DFT results

cubic SrCaPtAu [F4̄3m] | r²SCAN | Pt 5d PDOS per atom integrated over occupied states 9.5 | occupied Pt 5d band centre relative to EF -2.68 eV | Au 5d PDOS per atom integrated over occupied states 9.9 | occupied Au 5d band centre relative to EF -4.85 eV
C16H18O8Zn [C2] | r²SCAN with spin–orbit coupling | magnitude of the valence-band spin splitting 0.00 meV | CB spin splitting 0.00 meV
La2Ir3CuSi4 [P-4m2] | r²SCAN | Cu 3d PDOS per atom integrated over occupied states 9.7 | occupied Cu 3d band centre relative to EF -3.54 eV | Si 3p PDOS per atom integrated over occupied states 2.8 | occupied Si 3p band centre relative to EF -3.73 eV
monoclinic RbGeVTe₃ [P2₁/m] | HSE | computed minimum direct energy gap 0.69 eV | computed electronic band gap Eg with SOC included 0.41 eV
monoclinic Ca₃Cd₂P₄ [C2/m] | r²SCAN | ΔEf -0.9 eV atom⁻¹
monoclinic C₅H₈N₂ [P2₁/c] | r²SCAN+rVV10 | energy separation ΔE to the next valence band 0.00 eV
orthorhombic cesium tetrabromogallate [Pnma] | r²SCAN+rVV10 | ΔEf -1.4 eV atom⁻¹
monoclinic Na₃YbTa₄O₁₂ [Pm] | r²SCAN | computed electronic band gap Eg with SOC included 0.00 eV